Computed values

Q: What does DFT-r2SCAN give for the (Ba_Hf–S_O) defect complex in monoclinic HfO₂ (lowest-energy configuration for each charge state) (remark: not checked against measurements)?
A: The minimum principal component of the elastic dipole tensor for q = 0 (positive = expansive) is 15.2 eV, the P_2 (q = 0), elastic dipole tensor eigenvalue with P_1 ≤ P_2 ≤ P_3 (positive for expansion) is 31.4 eV and the P_1 in the 0 charge state (elastic dipole principal values ordered P_1 ≥ P_2 ≥ P_3, positive for dilatation of the crystal) is 41.7 eV.

Q: What does DFT-HSE06 give for N on O's site next to a vacancy of Sc in cubic Sc2O3 in Ia-3 (in its lowest form at each charge) (remark: not checked against measurements)?
A: The lowest eigenvalue of the elastic dipole tensor in charge state +4, with the Fermi level at the VBM (positive for lattice expansion) is 7.0 eV, the middle eigenvalue of the elastic dipole tensor, charge state +4, E_F at the valence band maximum (positive for lattice expansion) is 13.6 eV and the maximum principal elastic dipole, charge +4, E_F − E_VBM = 0 (positive for expansion) is 19.9 eV.

Task: estimate the DFT-HSE06 result for Au on Ge's site in diamond-cubic Ge in Fd-3m (in its lowest form at each charge) (remark: the spin is unsure).
Answer: lowest eigenvalue of the elastic dipole tensor in charge state +1, with the Fermi level at the VBM (positive for lattice expansion) -2.4 eV, middle eigenvalue of the elastic dipole tensor, charge state +1, E_F at the valence band maximum (positive for lattice expansion) -2.4 eV and maximum principal elastic dipole, charge +1, E_F − E_VBM = 0 (positive for expansion) 10.1 eV

Task: estimate the DFT-r2SCAN result for the (C_Si–Hf_Si) defect complex in quartz (SiO₂) in P3₂21 (lowest-energy configuration for each charge state) (remark: the supercell may bias an open shell's anisotropy; not checked against measurements).
Answer: lowest eigenvalue of the elastic dipole tensor in charge state +1, with the Fermi level at the VBM (positive for lattice expansion) 0.4 eV, middle eigenvalue of the elastic dipole tensor, charge state +1, E_F at the valence band maximum (positive for lattice expansion) 2.3 eV and maximum principal elastic dipole, charge +1, E_F − E_VBM = 0 (positive for expansion) 6.9 eV

Q: What does DFT-r2SCAN give for vanadium (V, which isn't a vacancy) on Sn's site in rutile SnO2 in P42/mnm (in its lowest form at each charge) (remark: the supercell may bias an open shell's anisotropy; not checked against measurements)?
A: The lowest eigenvalue of the elastic dipole tensor in charge state -1, with the Fermi level at the VBM (positive for lattice expansion) is -4.1 eV, the middle eigenvalue of the elastic dipole tensor, charge state -1, E_F at the valence band maximum (positive for lattice expansion) is -3.9 eV and the maximum principal elastic dipole, charge -1, E_F − E_VBM = 0 (positive for expansion) is -2.5 eV.

Q: What does DD-r2SCAN give for the (Ga_As–Si_As) defect complex in GaAs (lowest-energy configuration for each charge state)?
A: The lowest eigenvalue of the elastic dipole tensor in charge state -1, with the Fermi level at the VBM (positive for lattice expansion) is -4.5 eV, the middle eigenvalue of the elastic dipole tensor, charge state -1, E_F at the valence band maximum (positive for lattice expansion) is 5.8 eV and the maximum principal elastic dipole, charge -1, E_F − E_VBM = 0 (positive for expansion) is 6.3 eV.

Task: estimate the DFT-HSE06 result for the (F_O–F_O) defect complex in alpha-BeO (lowest-energy configuration for each charge state) (remark: the pair may not be bound; not checked against measurements).
Answer: lowest eigenvalue of the elastic dipole tensor in charge state +2, with the Fermi level at the VBM (positive for lattice expansion) 3.3 eV, middle eigenvalue of the elastic dipole tensor, charge state +2, E_F at the valence band maximum (positive for lattice expansion) 3.7 eV and maximum principal elastic dipole, charge +2, E_F − E_VBM = 0 (positive for expansion) 15.9 eV

Q: What does DFT-r2SCAN give for Hf on La's site next to N on O's site in hexagonal La2O3 in P-3m1 (in its lowest form at each charge) (remark: not checked against measurements)?
A: The minimum principal component of the elastic dipole tensor for q = 0 (positive = expansive) is -4.8 eV, the P_2 (q = 0), elastic dipole tensor eigenvalue with P_1 ≤ P_2 ≤ P_3 (positive for expansion) is -4.8 eV and the P_1 in the 0 charge state (elastic dipole principal values ordered P_1 ≥ P_2 ≥ P_3, positive for dilatation of the crystal) is -0.5 eV.

Task: estimate the DFT-HSE06 result for the (Si_Al–Ti_Al) defect complex in AlN (lowest-energy configuration for each charge state) (remark: not checked against measurements).
Answer: minimum principal component of the elastic dipole tensor for q = 0 (positive = expansive) -0.1 eV, P_2 (q = 0), elastic dipole tensor eigenvalue with P_1 ≤ P_2 ≤ P_3 (positive for expansion) 5.5 eV and P_1 in the 0 charge state (elastic dipole principal values ordered P_1 ≥ P_2 ≥ P_3, positive for dilatation of the crystal) 8.6 eV

Q: What does DFT-HSE06 give for In on Ga's site next to a vacancy of O in β-Ga2O3 in C2/m (in its lowest form at each charge) (remark: the pair may not be bound; not checked against measurements)?
A: The lowest eigenvalue of the elastic dipole tensor in charge state +2, with the Fermi level at the VBM (positive for lattice expansion) is 9.6 eV, the middle eigenvalue of the elastic dipole tensor, charge state +2, E_F at the valence band maximum (positive for lattice expansion) is 16.6 eV and the maximum principal elastic dipole, charge +2, E_F − E_VBM = 0 (positive for expansion) is 17.8 eV.

Task: estimate the HSEsol result for the (F_O–Mg_Al) defect complex in theta-Al₂O₃ (lowest-energy configuration for each charge state) (remark: not checked against measurements).
Answer: minimum principal component of the elastic dipole tensor for q = 0 (positive = expansive) 5.0 eV, P_2 (q = 0), elastic dipole tensor eigenvalue with P_1 ≤ P_2 ≤ P_3 (positive for expansion) 7.0 eV and P_1 in the 0 charge state (elastic dipole principal values ordered P_1 ≥ P_2 ≥ P_3, positive for dilatation of the crystal) 9.2 eV

Task: estimate the DD-r2SCAN result for the (O_F–V_F) defect complex in α-CaF₂ (lowest-energy configuration for each charge state) (remark: the supercell may bias an open shell's anisotropy; not checked against measurements).
Answer: lowest eigenvalue of the elastic dipole tensor in charge state -1, with the Fermi level at the VBM (positive for lattice expansion) 3.1 eV, middle eigenvalue of the elastic dipole tensor, charge state -1, E_F at the valence band maximum (positive for lattice expansion) 3.7 eV and maximum principal elastic dipole, charge -1, E_F − E_VBM = 0 (positive for expansion) 4.1 eV